Zn₈PtRh₂ [Immm] was studied in r2SCAN, where its heat of formation equals -0.4 eV per atom.

PtCoPr₂O₆ [P2₁/c] was studied in r²SCAN+U, where its heat of formation equals -2.4 eV per atom.

C15H11N3O6 [P-1] was studied in r²SCAN+rVV10, where its heat of formation equals -0.3 eV per atom.

Within r²SCAN+rVV10, RuPb₂O₅ [I4mm] is found to have a heat of formation of -1.1 eV per atom.

Within r²SCAN+U+rVV10, CrOCl [Pmmn] is found to have a heat of formation of -1.9 eV per atom. Measurements on it find a formation enthalpy of -139 kcal/mol.

Within r2SCAN, AmLaLiSbO₆ [P1̄] is found to have a heat of formation of -2.7 eV per atom.

MoTa₃ [Pmma] was studied in r2SCAN, where its heat of formation equals -0.1 eV per atom.

ordered Sn₀.₂₅Ge₀.₇₅Se [Pm] was studied in r²SCAN+rVV10, where its heat of formation equals -0.3 eV per atom.

Within r²SCAN+rVV10, CsTlCu2Se2 [Cmcm] is found to have a heat of formation of -0.5 eV per atom.

MnRh2Zn [P4/mmm] was studied in r2SCAN, where its heat of formation equals -0.4 eV per atom.

Within r2SCAN, YAg7F12 [P-1] is found to have a heat of formation of -1.8 eV per atom.

Within r2SCAN, Fe₃MnTa₄ [P4/mmm] is found to have a heat of formation of -0.1 eV per atom.

TaTiSr₂O₆ [P4/mmm] was studied in r²SCAN+U, where its heat of formation equals -3.4 eV per atom.

Within r²SCAN+U, CrS₂O₈ [R3] is found to have a heat of formation of -1.5 eV per atom.

Within r²SCAN+rVV10, CuTl₂GeBr₅ [Cmc2₁] is found to have a heat of formation of -0.7 eV per atom.

C₁₆H₂₆N₂S₂ [P1̄] was studied in r²SCAN+rVV10, where its heat of formation equals -0.1 eV per atom.

Within r²SCAN+rVV10, CeNa₂Cs₂S₄ [C2/m] is found to have a heat of formation of -1.6 eV per atom.

Within r²SCAN+rVV10, C₈H₂Cl₅N [P2₁/m] is found to have a heat of formation of -0.1 eV per atom.

Sn₃Fe₂Mn [Cmmm] was studied in r2SCAN, where its heat of formation equals 0.0 eV per atom.

Al₄Ga₃ZnSr₂ [P4̄m2] was studied in r2SCAN, where its heat of formation equals -0.4 eV per atom.

Bi₂RhBa₅ [Pbam] was studied in r²SCAN+rVV10, where its heat of formation equals -0.9 eV per atom.

Y6C2O3N [C2/m] was studied in r2SCAN, where its heat of formation equals -2.2 eV per atom.

C₁₂H₁₀Dy₂O₁₆ [P1̄] was studied in r²SCAN+rVV10, where its heat of formation equals -1.3 eV per atom.

Within r2SCAN, ScNa₂Rb₃F₉ [P3̄m1] is found to have a heat of formation of -3.2 eV per atom.

C₇H₁₃CoN₆ [P2₁/m] was studied in r²SCAN+rVV10, where its heat of formation equals -0.1 eV per atom.

Within r2SCAN, NiScAs [F4̄3m] is found to have a heat of formation of -1.1 eV per atom.

CoOs(NH₃)₆(SCN)₆ [P1̄] was studied in r²SCAN+rVV10, where its heat of formation equals -0.1 eV per atom.

Within r²SCAN+rVV10, CuCs₅P₂ [P6₃/mmc] is found to have a heat of formation of -0.4 eV per atom.

Within r2SCAN, Zn₃Pt₂NiHf₃ [P6̄2m] is found to have a heat of formation of -0.7 eV per atom.

Within r2SCAN, CrY₂BaN₄ [Cmcm] is found to have a heat of formation of -1.4 eV per atom.

Within r²SCAN+rVV10, Sr₇TeI₁₂ [R3̄] is found to have a heat of formation of -1.9 eV per atom.

Within r2SCAN, SnCaSr [P6̄2m] is found to have a heat of formation of -0.8 eV per atom.